Simulation summary

SbSe [P-3m1] (cell parameters taken from SbTe) was studied in DFT-HSE06, where its calculated Eg equals 0.0 eV.

NiTa2Se6 [C2/m] was studied in DFT (LDA), where its calculated Eg equals 0.0 eV.

Within DFT-HSE06, Sc4P3S [Cmmm] (-0.8% biaxial strain in the (100) plane) is found to have a calculated Eg of 0.0 eV.

LiCoC4O4 [P-43m] (at 6 GPa) was studied in DFT (LDA), where its calculated Eg equals 4.1 eV.

Within r2SCAN0, Cu2ZnSnS2Se2 [P1] (P1 order with 67% unlike pairs) is found to have a calculated Eg of 2.0 eV.

Within DFT-HSE06, CrMnPt4Al2 [P4/mmm] (cell parameters taken from CrMnRh4Al2) is found to have a calculated Eg of 0.0 eV.

Within DFT-HSE06, MgCdSn2O4 [Cmmm] is found to have a calculated Eg of 0.0 eV.

Within BEEF-vdW, GaAlSe3 [Cmc21] (uniaxial [001] strain of -1%) is found to have a calculated Eg of 1.0 eV.

Within rMS-RPBEl, cubic SrMoO3 [Pm-3m] is found to have a calculated Eg of 0.0 eV.

C5H12O4 [I-4] (at 4 GPa) was studied in DFT (LDA), where its calculated Eg equals 5.0 eV.

Within DFT-HSE06, Sr3Mg2Ag2Sb4 [P-3m1] is found to have a calculated Eg of 0.7 eV.

Within SOGGA11-X, CdInGaGeN4 [I-4] (-3% uniaxial strain along [100]) is found to have a calculated Eg of 3.6 eV.